{"formula": "TlH3F4", "sg": "R-3c", "xc": "DFT-r2SCAN", "number of electrons in occupied 2p states per F atom": 5.6, "centroid of the occupied F 2p PDOS (E_VBM = 0) [eV]": -3.33}
{"formula": "Ca2GaTcO6", "sg": "P21/c", "xc": "DFT-r2SCAN", "DOS(EF) [per eV per atom]": 0.20}
{"formula": "BiZrNbO6", "sg": "P-31c", "xc": "DFT-r2SCAN", "conduction-band density-of-states effective mass [mₑ]": 2.1, "conduction band effective density of states Nc at room temperature [per cm³]": 7.4e+19, "energy separation to the next conduction band [eV]": 0.34, "mh* [mₑ]": 0.60, "valence band DOS mass [mₑ]": 0.58, "effective density of states in the valence band at room temperature [per cm³]": 1.1e+19}
{"formula": "MnPtSnO6", "sg": "P42nm", "xc": "r²SCAN+U", "largest sphere-integrated spin magnetisation [Bohr magnetons]": 2.63, "E(best non-AM order) − E(best AM order) [meV per magnetic atom]": -4.5}
{"formula": "RuOF", "sg": "P41212", "xc": "DFT-r2SCAN", "real part ε1 of the complex permittivity for 633 nm light": 2.3, "Im(ε) at 633 nm": 6.1}
{"formula": "Co4GaS8", "sg": "F-43m", "xc": "DFT-r2SCAN", "E_f [eV/atom]": -0.52}
{"formula": "BaAg2In9", "sg": "P6/mmm", "xc": "DFT-r2SCAN", "ε2 at 3 eV excluding the intraband (Drude) term": 7.1, "ε2 at 5 eV excluding the intraband (Drude) term": 2.0}
{"formula": "Mn4FeAl5", "sg": "P4/mmm", "xc": "DFT-r2SCAN", "bulk elastic modulus [GPa]": 105}
{"formula": "KIn(SO4)2", "sg": "C2/m", "xc": "DFT-r2SCAN", "computed min. direct gap [eV]": 4.94}
{"formula": "NaAcOSe", "sg": "P4/nmm", "xc": "DFT-r2SCAN", "energy spacing of the two uppermost valence bands [eV]": 0.00}
{"formula": "Ti2WFe", "sg": "P4/mmm", "xc": "DFT-r2SCAN", "average Ti Bader charge [e]": 1.17, "average W Bader charge [e]": -1.25, "average Fe Bader charge [e]": -1.10}
{"formula": "FePd6Cu2", "sg": "Fmmm", "xc": "DFT-r2SCAN", "Fe magnetic moment [Bohr magnetons]": 3.55, "Cu magnetic moment [Bohr magnetons]": 0.05}
{"formula": "Sc4Mg5Co2", "sg": "P2/m", "xc": "DFT-r2SCAN", "average Sc Bader charge [e]": 1.24, "average Mg Bader charge [e]": 0.15, "average Co Bader charge [e]": -2.86}
{"formula": "Ca2Al2O5", "sg": "Fmmm", "xc": "DFT-r2SCAN", "electron effective mass along the b axis [mₑ]": 0.47, "electron effective mass along the a axis [mₑ]": 0.50, "electron effective mass along [001] [mₑ]": 0.51}
{"formula": "ScAlSe3", "sg": "Pnma", "xc": "r²SCAN+rVV10", "shear modulus [GPa]": 18.9, "elastic modulus (E) [GPa]": 48.1, "Poisson's ratio": 0.27, "ρ_calc [g/cc]": 3.99, "incompressibility K [GPa]": 34.4, "universal anisotropy index A^U": 1.1}
{"formula": "Sc5NiRh4", "sg": "P4/mmm", "xc": "DFT-r2SCAN", "shortest Sc–Ni bond length [angstrom]": 2.74, "shortest Sc–Rh bond length [angstrom]": 2.77}
{"formula": "C5H16ClN2O4PPd", "sg": "P-1", "xc": "r²SCAN+rVV10", "average Cl Bader charge [e]": -0.60}
{"formula": "Na2CuSi4O10", "sg": "P-1", "xc": "r²SCAN+U", "shortest Si–O bond length [angstrom]": 1.58, "shortest Cu–O bond length [angstrom]": 1.94, "shortest Na–O bond length [angstrom]": 2.33}
{"formula": "Ba2MgAu4Zn3", "sg": "P-4m2", "xc": "DFT-r2SCAN", "11 component of the elastic stiffness tensor in Voigt notation [GPa]": 86.0, "12 component of the elastic stiffness tensor in Voigt notation [GPa]": 35.6, "13 component of the elastic stiffness tensor in Voigt notation [GPa]": 56.4, "33 component of the elastic stiffness tensor in Voigt notation [GPa]": 68.7, "44 component of the elastic stiffness tensor in Voigt notation [GPa]": 17.3, "66 component of the elastic stiffness tensor in Voigt notation [GPa]": 6.5}
{"formula": "Cs4AuI2Br", "sg": "P2/m", "xc": "r²SCAN+rVV10", "hole effective mass along [010] [mₑ]": 3.0, "hole effective mass at 4° from [10−1] [mₑ]": 3.6, "hole effective mass at 4° from [101] [mₑ]": 6.9}
{"formula": "KHg2ZnF8", "sg": "P-1", "xc": "DFT-HSE06", "largest magnitude of the magnetisation integrated over one Hg-centred atomic sphere [Bohr magnetons]": 0.15, "largest magnitude of the magnetisation integrated over one F-centred atomic sphere [Bohr magnetons]": 0.11}
{"formula": "MgIn4SnSe8", "sg": "R3m", "xc": "r²SCAN+rVV10", "principal EFG component Vzz at the Mg site [×10²¹ V/m²]": -0.13, "asymmetry parameter of the electric field gradient at Mg": 0.00, "absolute value of the nuclear quadrupole coupling constant of magnesium [MHz]": 0.648, "highest zero-field quadrupole resonance frequency of the Mg nuclei [MHz]": 0.195, "principal EFG component Vzz at the Sn site [×10²¹ V/m²]": -1.69, "asymmetry parameter of the electric field gradient at Sn": 0.00}
{"formula": "Y2Sc2Ge2O", "sg": "I4/mmm", "xc": "DFT-r2SCAN", "C_abs/V of a small sphere in water (400–700 nm) [μm²/μm³]": 16, "C_abs/V of a small sphere in water (700–1350 nm) [μm²/μm³]": 6.7}
{"formula": "BaLaCuSi3", "sg": "Fmmm", "xc": "DFT-r2SCAN", "partial DOS of Ba 5d states at EF per eV and Ba atom": 0.89, "partial DOS of La 5d states at EF per eV and La atom": 0.93, "partial DOS of La 4f states at EF per eV and La atom": 0.093, "partial DOS of Cu 3d states at EF per eV and Cu atom": 0.084, "partial DOS of Si 3p states at EF per eV and Si atom": 0.24}